| Formula | Space group | Case | Functional | Result |
|---|---|---|---|---|
| MgGa₂SnN₄ | I4̄2m, #121 | (102) surface plane | r2SCAN+rVV10 | ionisation energy 5.10 eV |
| ScTaC | Pmmn, #59 | - | the Boltzmann equation for a metal (on r2SCAN's electron-phonon coupling, with PBEsol's spin-orbit correction) | electronic mean free path ℓ at room temperature from r²SCAN, with any spin–orbit coupling correction included 10.7 nm; intrinsic (phonon-limited) resistivity ρ at room temperature 22.62 μΩ·cm; 300 K resistivity of 8-nm-wide square nanowires from r2SCAN, corrected for spin-orbit interaction where applicable 26.6 μΩ·cm; Drude relaxation time at room temperature (r2SCAN, with any spin-orbit correction) 19.0 fs; ratio of worst-direction to best-direction resistivity in r2SCAN, after any SOC correction 5.70; ρph(300 K) along the best-conducting direction (r2SCAN, SOC-corrected where applicable) 14.13 μΩ·cm |
| InAlO2 | Ima2 | - | G0W0@r2SCAN (with r2SCAN's spin-orbit coupling added) | computed lowest direct G₀W₀ quasiparticle gap including SOC 2.47 eV; smallest vertical gap minus band gap by single-shot GW including spin-orbit effects 0.42 eV |
| Ti₈O₁₃ | R3̄, #148 | temperature: 300, bands: hse06, doping: 19 | r2SCAN's bands fitted to HSE06's (with spin-orbit coupling) | Eg used (HSE06+SOC, < 0 for band overlap) 0.51 eV |
| chalcopyrite copper aluminium disulphide | - | - | DFT (r2SCAN) | lattice thermal conductivity along the a axis at room temperature from the Boltzmann transport equation with r2SCAN 7.13 W/m·K; lattice thermal cond. κ_latt ∥ b (T = 300 K, r2SCAN, Boltzmann eq.) 7.13 W/m·K; r2SCAN BTE lattice thermal conductivity along c at room temperature 6.90 W/m·K; phonon mean free path at 50% cumulative lattice thermal conductivity at room temperature (BTE, r2SCAN) 318.9 nm; r2SCAN-BTE orientationally averaged lattice thermal conductivity at room temperature in the isotopically pure limit 7.08 W/m·K; relative weight of four-phonon processes in the scattering of heat-conducting phonons at room temperature (r2SCAN Boltzmann transport) 14.2 % |
| WMo₃ | Fm3̄m, #225 | - | DFT (r2SCAN) | ratio of the two largest principal plasma energies (smaller/larger) 1; total solar absorptance of a smooth, flat surface 35 %; daylight transmittance at a film thickness of 200 nm 0.00 %; LSPR quality factor −ε′/ε″ (λ = 555 nm) 0.00; reflectivity at 555 nm 56 %; reflectance contrast between polarisations at 555 nm 0 points |
| Cu6Mn9O20 | Cm | - | r2SCAN+U | formation enthalpy -1.56 eV/atom |
| CsV₃O₈ (caesium trivanadate) | P2₁/m, #11 | - | r2SCAN+rVV10 | volume per atom 14.2 Å³/atom |
| In₃Te₂ | R3̄m, #166 | (0001) surface plane | DFT (r2SCAN) | vacuum work function 5.05 eV |
| Sr2SiS4 | P21/m | - | r2SCANh, of the electrons alone, at long wavelengths | refractive index anisotropy (Δn) 0.010; refr. index 2.059 |
| Co₅Al₃ | P4/mmm, #123 | - | Meep, on r2SCAN | dense-line contrast of the mask 97.2 %; two-pitch best-focus delta of the mask 5.3 nm |
| InTeS | P2₁, #4 | - | r2SCAN+rVV10 | bulk modulus B 14 GPa |
| CoSb₂O₆ (cobalt(II) antimonate) | P3̄1m, #162 | - | r2SCAN+U | thermal-conductivity-weighted median phonon mean free path Λ50 at room temperature (Boltzmann transport, r2SCAN with Hubbard U) 47.3 nm; four-phonon contribution to the total scattering rate of heat-carrying phonons at room temperature (BTE, r2SCAN+U) 5.3 % |
| Dy₃Se₂ | R3̄m, #166 | - | r2SCAN+rVV10 | ratio of the two largest principal plasma energies (smaller/larger) 0.92; total solar absorptance of a smooth, flat surface 48 %; daylight transmittance at a film thickness of 10 nm 48 %; LSPR quality factor −ε′/ε″ (λ = 633 nm) 0.42; reflectivity at 633 nm 55 %; reflectance contrast between polarisations at 633 nm 6 points |
| Re₁₂Os₁₇ | I4̄3m, #217 | - | DFT (r2SCAN) | bulk modulus B 355 GPa |
| Nd₅ZnSe₄ | I4/m, #87 | - | r2SCAN+rVV10 | formation enthalpy -1.80 eV/atom |
| La₄Cu₃O₄S₄ | I4̄2m, #121 | - | DFT (r2SCAN) | formation enthalpy -2.40 eV/atom |
| Cd₂SiS₄ | I4̄2m, #121 | - | a thermal average over PBEsol's bands (fitted to HSE06's) | conduction-band conductivity mass m*σ based on HSE06 band energies 0.272 m_e |
| Tm4CuAg3Hg2 | Amm2 | - | DFT (r2SCAN) | formation enthalpy -0.37 eV/atom |
| Mg5NbRh6 | Cmmm | - | Meep, on r2SCAN | WGP ER (λ = 193 nm) 11.5 dB; optical transmission through the wire-grid polarizer (WGP) at 193 nm 25 % |
| YSc2N3 | P-3m1 | - | DFT (r2SCAN) | lattice thermal conductivity along the most conductive direction at room temperature (BTE, r2SCAN) 16.39 W/m·K |
| MgAl₇ | Fm3̄m, #225 | - | DFT (LDA) | theoretical density 2.70 g/cc; decomposition energy (negative if stable) 11 meV per atom; Fermi-level density of states 0.33 per eV per atom |
| K₂Ti₂O₅ (potassium dititanate) | C2/m, #12 | - | hybrid DFT (HSE06) | magnetic moment per atom 0.00 μ_B/atom |
| AgHg₂AlS₄ | I4̄, #82 | - | r2SCAN+rVV10 | magnetic moment per atom 0.00 μ_B/atom |